Compound & Space group & Case & Functional & Remark & Result \\
\hline
(1 0 1) VCo$_4$Al$_5$ surface & P4/mmm & t$_{film}$ = 5.5 Å & DFT (PBEsol) & - & average DOS within approximately ±0.2 eV of the Fermi level 0.835 states/eV per atom; degree of spin polarisation around E$_F$ -35.46 %; max. atomic spin moment m$_s$ 1.349 μB \\
NiCo$_2$Se$_4$ & C2/m & - & optPBE-vdW & - & average DOS within approximately ±0.2 eV of the Fermi level 0.609 states/eV per atom \\
(10$\bar{1}$0) SrAu$_2$AgZn$_2$ surface & P$\bar{3}$m1 & t$_{film}$ = 11.6 Å & DFT (LDA) & doubtful & average DOS within approximately ±0.2 eV of the Fermi level 0.404 states/eV per atom \\
(0 0 1) MnAsSe surface & P2$_1$/c & t$_{film}$ = 8.0 Å & DFT (LDA) & - & average DOS within approximately ±0.2 eV of the Fermi level 0.626 states/eV per atom; degree of spin polarisation around E$_F$ -20.50 %; max. atomic spin moment m$_s$ 2.428 μB \\
Ba3Mg2 & P4/mmm & (101) surface, 12.6 Å film & DFT (r2SCAN) & - & average DOS within approximately ±0.2 eV of the Fermi level 1.163 states/eV per atom \\
Bi$_3$S$_4$ & R$\bar{3}$m & - & DFT (r2SCAN) & - & average DOS within approximately ±0.2 eV of the Fermi level 0.333 states/eV per atom \\
ScCuIn & P6$_3$/mmc & - & DFT (PBEsol) & - & average DOS within approximately ±0.2 eV of the Fermi level 0.743 states/eV per atom; G$_{Hill}$ 45.61 GPa; Hill-averaged Young's modulus 117.1 GPa; elastic tensor component C$_{11}$ 174.3 GPa; elastic tensor component C$_{12}$ 82.02 GPa; elastic tensor component C$_{13}$ 57.44 GPa \\
MgYPd & - & (001) film, about 13 Å thick (on the ordered crystal's own axes) & DFT (r2SCAN) & - & average DOS within approximately ±0.2 eV of the Fermi level 0.734 states/eV per atom \\
(11$\bar{2}$0) Sc$_2$InSe surface & P6$_3$/mmc & t$_{film}$ = 9.1 Å & DFT (r2SCAN) & - & average DOS within approximately ±0.2 eV of the Fermi level 0.731 states/eV per atom \\
(11$\bar{2}$0) AlB2-type BaGa$_2$ surface & - & t$_{film}$ = 8.7 Å & DFT (PBEsol) & doubtful & average DOS within approximately ±0.2 eV of the Fermi level 0.717 states/eV per atom \\
(0 1 0) MnFe$_4$PtNi$_2$ surface & Cm & t$_{film}$ = 6.8 Å & hybrid DFT (HSE06) & - & average DOS within approximately ±0.2 eV of the Fermi level 0.211 states/eV per atom; degree of spin polarisation around E$_F$ -1.16 %; max. atomic spin moment m$_s$ 4.329 μB \\
(11$\bar{2}$0) MoRuGe surface & P$\bar{6}$m2 & t$_{film}$ = 6.3 Å & rev-vdW-DF2 & - & average DOS within approximately ±0.2 eV of the Fermi level 0.832 states/eV per atom \\
Zr3MnAl3Si2 & P-62m & (10-10) surface, 22.7 Å film & DFT (r2SCAN) & - & average DOS within approximately ±0.2 eV of the Fermi level 0.428 states/eV per atom \\
(1 0 0) Ti$_2$IrSi$_2$ surface & P4/mbm & t$_{film}$ = 9.1 Å & HISS & - & average DOS within approximately ±0.2 eV of the Fermi level 0.326 states/eV per atom \\
Ca2Pd2Au3 & C2/m & - & DFT (LDA) & - & average DOS within approximately ±0.2 eV of the Fermi level 0.337 states/eV per atom \\
(1 1 0) MnFe$_2$Ga surface & Fm$\bar{3}$m & t$_{film}$ = 4.0 Å & hybrid DFT (HSE06) & not the ground state & average DOS within approximately ±0.2 eV of the Fermi level 0.379 states/eV per atom; degree of spin polarisation around E$_F$ -30.32 %; max. atomic spin moment m$_s$ 3.517 μB \\